- lanthanum copper oxysulfide (LaCuOS) (P4/nmm, tetragonal): r2SCAN shifted to the HSE06 gap refractive index at 589 nm (across c) 2.65, refractive index at 589 nm (along c) 2.50